DFT results

PET-MAD-S 1.6 (machine-learned potential) run on ZrTi2Sn2Se10 [No. 12], 2D slab, layer number N = 1 (remark: doubtful: it includes the strain energy of another functional's geometry) finished: energy of formation = -0.95 eV/atom
PET-OMat-S (machine-learned potential) run on In4GaAl3N8 [No. 156], B at the Al position (BAl) (site 3 of 3), 1 of 9 replaced finished: substitution energy = 3.32 eV
r2SCAN run on Ga2AlAsSe3 [No. 8], (010) face, t_film = 9.7 Å (remark: doubtful: the cell's symmetry or starting geometry may have kept it from a lower structure) finished: ionization energy = 5.45 eV
r2SCAN run on Mg3YSc3 [No. 176], (0001) face, t_film = 7.8 Å finished: work function = 3.67 eV
r2SCAN+D4 run on BaSiF6 (barium hexafluorosilicate) [No. 225], (110) face, t_film = 9.0 Å finished: surface energy = 0.57 J/m2
r2SCAN run on CoPd4Ni3 [No. 156] finished: volume = 13.0 Å³/atom
HSE06 run on Ca2Co4Ga5Ge [No. 8], intermediate pair (remark: doubtful: it includes the strain energy of another functional's geometry) finished: interaction energy of the pair (negative for attraction) = -0.111 eV
HSE06 run on Ti2RuAu [P4/mmm] finished: calculated band gap = 0.00 eV
HSE06 run on W3GeSi5 [I4mm], (110) surface, 9.1 Å film (remark: doubtful: it includes the strain energy of another functional's geometry) finished: surface energy = 2.48 J/m2
r2SCAN run on Ag4TeO4S [No. 198] finished: energy of formation = -0.76 eV/atom
HISS run on YHBrI, neutral missing H atom (VH) in a sheet, 36-atom simulation cell (remark: doubtful) finished: electron affinity = 3.02 eV
PBEsol run on Y2PdGa2 [No. 12], Zn at the Ga position (ZnGa) (4-fold site), 8.33% Zn-doped finished: density of states within about 0.4 eV of the Fermi level = 0.751 states/eV per atom
evGW0@PBEsol run on InAl3As3Sb [P3m1], neutral As-on-In antisite, 32-atom cell finished: calculated widest gap near the Fermi level = 0.723 eV, calculated gap between filled and empty levels = 0.723 eV
rVV10 run on CrCoTe2Br2 [No. 2] finished: energy of formation = -0.44 eV/atom
r2SCAN run on LaAuCu2 [Cmcm] finished: density of states within about 0.4 eV of the Fermi level = 0.511 states/eV per atom
r2SCAN run on YCo2Ge2 [P4/nmm] finished: energy of formation = -0.50 eV/atom
PBEsol run on In6Sn [No. 148], (10-10) face, t_film = 8.1 Å (remark: doubtful) finished: work function = 3.95 eV
HSE06 run on LaAgCu, (110)-oriented film, around 8 Å in thickness, indices relative to the ordered structure's axes, outermost La exchanged for Sc finished: calculated band gap = 0.00 eV
PBEsol run on CrIr5, (10-10)-oriented film, approximately 12 Å in thickness, {11-20}-oriented in the parent hexagonal frame, rhodium in place of the outermost iridium finished: work function = 4.58 eV
PBEsol run on MoBiF6 [No. 148], Sb at the Bi position (SbBi), 1 of 4 replaced finished: net spin moment of the cell = 12 μB, largest spin moment on one atom = 1.904 μB
GW (G0W0@r2SCAN) run on TlCl (thallium chloride) [No. 225], (001) face, t_film = 12.7 Å finished: calculated smallest direct gap = 5.129 eV; vs observed: bulk TlCl (CsCl structure, Pm-3m): smallest direct gap = 3.41 eV (4.2 K, X6+ to X6-)
HSE06 run on PdAu6Cu [No. 123], neutral Au-on-Cu antisite (AuCu), 32-atom simulation cell finished: density of states within about 0.4 eV of the Fermi level = 0.243 states/eV per atom
r2SCAN run on Ta4W3 [R-3m], Sc substituting for Ta (next to 5 Ta and 3 W), 1 in 16 finished: lattice constant a = 4.581 Å, lattice constant c = 19.65 Å, mean distance from the doped site to its 8 nearest neighbours = 2.832 Å, change in volume per atom = 0.542 %
PBEsol run on Mg3HfZr2N6 [No. 12] finished: static permittivity = 45.7